Simulation summary

Task: estimate the r²SCAN result for an O atom (bonded to 1 In and 2 Ga; 2.58 Å from the defect) at an O vacancy holding two H (charge +2; as one H on metal and a hydroxyl; the missing O was bonded to 3 In and 1 Zn; nearest metals In at 2.1 Å, In at 2.1 Å, In at 2.6 Å, Zn at 2.7 Å and Ga at 3.2 Å) in amorphous InGaZnO4 cooled from the melt at 3 K/ps (remark: such values missed their lab check; a learned potential made the glass).
Answer: quadrupole coupling C_Q of ¹⁷O 5.59 MHz and field-gradient asymmetry η 0.71